First-principles data

LuB2C2 (P4/mbm), shear strain of +3% between the [110] and [001] directions
functional: PET-MAD-S 1.6 (machine-learned potential)
E_strain: 1.814 meV/atom
σ_shear: 1.988 GPa

Al3Se3S (R-3m)
functional: SevenNet-0 (machine-learned potential)
bulk modulus K: 69 GPa

Ti2Co (I4/mmm), +2.4% [110] uniaxial strain, lateral dimensions fixed
functional: HSE03
calculated band-gap energy: 0.0 eV
measured: unstrained Ti2Co (Fd-3m): band gap = 0 eV (a metal, no gap)

PtMn (P4/mmm), (100)-plane biaxial strain: +1%
functional: HSE06
remark: doubtful: the run may have ended in a false, metastable or unconverged electronic or spin state
electronic density of states near the Fermi level (within about 0.4 eV): 0.272 states/eV per atom

Mn4CdGaC2 (P-6m2)
functional: PBEsol
magnetic moment: 0.9 μ_B/atom

Hf4ZrIr5 (P4/mmm), on the lattice of Hf4ZrCo5
functional: PBEsol
remark: doubtful
electronic density of states near the Fermi level (within about 0.2 eV): 0.793 states/eV per atom

LuPd2Sb (Fm-3m)
functional: r2SCAN
ΔEf: -0.9 eV/atom

BeO (P42/mnm)
functional: LDA
me*: 0.61 mₑ

Ag2MnSiSe4 (I-4)
functional: r2SCAN
atomic volume: 25 Å³ per atom

AgZnIn2 (R-3m)
functional: HSE06
atomic volume: 21 Å³ per atom

B2PSb (I-42d), at the lattice parameters of B2PAs
functional: r2SCAN
elastic modulus C33: 373.1 GPa
elastic modulus C44: 186.0 GPa
Poisson's ratio (Voigt–Reuss–Hill average): 0.228
isotropic aggregate VP: 8.626 km/s
polycrystalline shear wave velocity: 5.120 km/s
Debye characteristic temperature from elastic data: 725.1 K

V4WC4P (R-3m)
functional: HSE06
calculated band-gap energy: 0.0 eV

Fe3PtPdNi7 (Fmmm), Fmmm order with 80% unlike pairs
functional: PBEsol
magnetic moment: 1.2 μ_B/atom

Nb3Ir (Pm-3n), (111)-plane biaxial strain: +2.4%
functional: rMS-RPBEl
electronic density of states near the Fermi level (within about 0.2 eV): 0.654 states/eV per atom
E_strain: 18.91 meV/atom
mean in-plane normal stress in the tension-positive convention: 7.526 GPa

CaLaY2Te4 (P2/m)
functional: BEEF-vdW
electronic density of states near the Fermi level (within about 0.2 eV): 0.602 states/eV per atom

In2GaP2As (Cm)
functional: PBEsol
ΔEf: -0.2 eV/atom

Mg4RhPd2Ag (R-3m), (11-20)-plane biaxial strain: +3%
functional: r2SCAN
electronic density of states near the Fermi level (within about 0.2 eV): 0.397 states/eV per atom
E_strain: 13.56 meV/atom
mean in-plane normal stress in the tension-positive convention: 4.277 GPa

CuAgCdSnSe2Te2 (P1)
functional: r2SCAN
ΔEf: -0.3 eV/atom

Ga2Sb2Se3Te3 (Imm2)
functional: OFR2
remark: doubtful: it includes the strain energy of another functional's geometry
ΔEf: -0.1 eV/atom

Ti5NbCu6 (Immm), at the lattice parameters of Ti5NbIr6
functional: HSE06
electronic density of states near the Fermi level (within about 0.4 eV): 0.790 states/eV per atom

Sn4Te3SeH4I4 (R3m)
functional: PBE0
calculated minimum direct energy gap: 1.459 eV

UCo5Si3 (P4/mmm), (001)-plane biaxial strain: +1.5%
functional: PBEsol+SOC
calculated band-gap energy: 0.0 eV

Sc2MnTeO8 (Cmmm), in the ferromagnetic phase
functional: PBEsol+SOC
highest spin magnetic moment among all atomic sites: 2.740 μB
largest single-atom μ_orb (magnitude): 0.027 μB

C10H7N3 (P-1), +1.2% biaxial strain in the (010) plane
functional: r2SCAN+D3(BJ)
remark: doubtful
me*: 7.98 mₑ